Simulation summary

r2SCAN+rVV10 gives the etch step *Ga + *OH + HF(g) + HF(g) → *Ga-F + HF(g) + H2O(g) (HF turning OH into H2O, with a second HF as the proton's relay) on GaN(101̄0) with all top-layer Ga and N atoms singly terminated by OH and H, respectively (0.99 nm² surface cell) (remark: the saddle covers only a later part of the step; charges from the smooth valence density) a Bader charge QB (reacting Ga, TS) of 1.73 e and a Bader charge QB (reacting O, TS) of -1.36 e.

r2SCAN+rVV10 gives the etch step Cl2(g) → Cl (on 1 As) + Cl (on 1 Ga) (Cl2 breaking its Cl-Cl bond) on clean GaAs(110) surface (1.35 nm² surface cell) a Bader charge of the reacting Ga atom in the activated complex of 0.84 e and a Bader charge of the reacting As atom in the activated complex of -0.52 e.